DFT results

crystal, symmetry, case, functional, remark, result
Sr3AgSbO6, "R-3c, #167", at 600 K, r²SCAN, -, lattice thermal conductivity (a) 1.2 W/(m K); lattice thermal conductivity (b) 1.2 W/(m K); lattice thermal conductivity (c) 1.7 W/(m K)
CrIrF6, "R-3, #148", -, r2SCAN+U, without LO-TO splitting, highest zone-center phonon 611 cm-1
Gd3GaO6, Cmc21, -, r²SCAN, -, isochoric specific heat at 298 K 0.315 J/(g K)
CdZnSi2As4, I-4, -, r²SCAN, -, powder d 96.9 pm/V; largest d with pump and harmonic polarised alike 132 pm/V; Miller ratio 0.089 pm/V
YMoN3, Pmc21, at 300 K, r²SCAN, -, lattice thermal conductivity 6.6 W/(m K); isotopically pure lattice thermal conductivity 6.6 W/(m K); lattice thermal conductivity in 100 nm grains 4.7 W/(m K); lattice thermal diffusivity 2.8 mm²/s; isochoric heat capacity 2.36 MJ/(m³ K); heat capacity weighted anharmonic linewidth percent of frequency 2.0
BaLaAlO4, P212121, -, r²SCAN, -, highest polar longitudinal frequency 808 cm-1
Fe2Co3Ge, P-3m1, -, r²SCAN, -, highest mode slope 2.6 cm-1/GPa; highest mode Gruneisen parameter 2.00; least Gruneisen parameter of modes from 50 cm-1 0.85; bulk modulus 205 GPa
RbSbO2, C2/c, at 300 K, r²SCAN, -, lattice thermal conductivity (a) 1.7 W/(m K); lattice thermal conductivity (b) 0.70 W/(m K); lattice thermal conductivity (c) 3.1 W/(m K)